Ba<sub>4</sub>MnSb<sub>3</sub>O<sub>12</sub> (No. 229) | r2SCAN+U | mean Bader effective charge Q<sub>B</sub> of Ba 1.60 e | mean Bader effective charge Q<sub>B</sub> of Mn 1.59 e | mean Bader effective charge Q<sub>B</sub> of Sb 2.79 e | mean Bader effective charge Q<sub>B</sub> of O -1.36 e
C<sub>8</sub>H<sub>12</sub>N<sub>2</sub>O<sub>8</sub>Zn (No. 14) | r2SCAN+rVV10 | mean Bader effective charge Q<sub>B</sub> of N -1.32 e | mean Bader effective charge Q<sub>B</sub> of H 0.47 e | mean Bader effective charge Q<sub>B</sub> of Zn 1.39 e | mean Bader effective charge Q<sub>B</sub> of C 0.71 e | mean Bader effective charge Q<sub>B</sub> of O -1.27 e
Y<sub>3</sub>Mg<sub>8</sub> (No. 166) | r2SCAN | mean Bader effective charge Q<sub>B</sub> of Y 0.74 e | mean Bader effective charge Q<sub>B</sub> of Mg -0.20 e
Nb<sub>2</sub>Te<sub>3</sub> (No. 11) | r2SCAN | mean Bader effective charge Q<sub>B</sub> of Nb 1.07 e | mean Bader effective charge Q<sub>B</sub> of Te -0.71 e
K<sub>2</sub>SrCu<sub>2</sub>Cl<sub>6</sub> (No. 12) | r2SCAN+rVV10 | mean Bader effective charge Q<sub>B</sub> of K 0.88 e | mean Bader effective charge Q<sub>B</sub> of Sr 1.61 e | mean Bader effective charge Q<sub>B</sub> of Cu 0.60 e | mean Bader effective charge Q<sub>B</sub> of Cl -0.76 e
MgPaI<sub>6</sub> (No. 12) | r2SCAN+rVV10 | mean Bader effective charge Q<sub>B</sub> of Mg 1.68 e | mean Bader effective charge Q<sub>B</sub> of Pa 2.11 e | mean Bader effective charge Q<sub>B</sub> of I -0.63 e
SrRh<sub>2</sub>Sn<sub>2</sub> (No. 139) | r2SCAN | mean Bader effective charge Q<sub>B</sub> of Sr 1.42 e | mean Bader effective charge Q<sub>B</sub> of Rh -0.75 e | mean Bader effective charge Q<sub>B</sub> of Sn 0.04 e
Pb<sub>2</sub>CoTeO<sub>6</sub> (No. 148) | r2SCAN+U | mean Bader effective charge Q<sub>B</sub> of Pb 1.45 e | mean Bader effective charge Q<sub>B</sub> of Co 1.48 e | mean Bader effective charge Q<sub>B</sub> of Te 3.40 e | mean Bader effective charge Q<sub>B</sub> of O -1.30 e
RbY<sub>2</sub>CuS<sub>4</sub> (No. 63) | r2SCAN | mean Bader effective charge Q<sub>B</sub> of Rb 0.81 e | mean Bader effective charge Q<sub>B</sub> of Y 2.02 e | mean Bader effective charge Q<sub>B</sub> of Cu 0.45 e | mean Bader effective charge Q<sub>B</sub> of S -1.33 e
Fe<sub>6</sub>IrGe (No. 123) | r2SCAN | mean Bader effective charge Q<sub>B</sub> of Fe 0.27 e | mean Bader effective charge Q<sub>B</sub> of Ir -1.20 e | mean Bader effective charge Q<sub>B</sub> of Ge -0.44 e
CsTiPS<sub>5</sub> (No. 2) | r2SCAN+rVV10 | mean Bader effective charge Q<sub>B</sub> of Cs 0.83 e | mean Bader effective charge Q<sub>B</sub> of Ti 1.86 e | mean Bader effective charge Q<sub>B</sub> of P 1.68 e | mean Bader effective charge Q<sub>B</sub> of S -0.87 e
Sr<sub>2</sub>Cu<sub>5</sub>Zn<sub>5</sub> (No. 47) | r2SCAN | mean Bader effective charge Q<sub>B</sub> of Sr 1.32 e | mean Bader effective charge Q<sub>B</sub> of Cu -0.36 e | mean Bader effective charge Q<sub>B</sub> of Zn -0.17 e
AgS<sub>4</sub> (No. 12) | r2SCAN+rVV10 | mean Bader effective charge Q<sub>B</sub> of Ag 0.52 e | mean Bader effective charge Q<sub>B</sub> of S -0.13 e
Pd<sub>5</sub>Pt<sub>5</sub>Cu<sub>2</sub> (No. 12) | r2SCAN | mean Bader effective charge Q<sub>B</sub> of Pd 0.05 e | mean Bader effective charge Q<sub>B</sub> of Pt -0.22 e | mean Bader effective charge Q<sub>B</sub> of Cu 0.42 e
V<sub>3</sub>Ru<sub>5</sub> (No. 65) | r2SCAN | mean Bader effective charge Q<sub>B</sub> of V 1.16 e | mean Bader effective charge Q<sub>B</sub> of Ru -0.69 e
Ti<sub>2</sub>Se<sub>3</sub> (No. 15) | r2SCAN | mean Bader effective charge Q<sub>B</sub> of Ti 1.60 e | mean Bader effective charge Q<sub>B</sub> of Se -1.06 e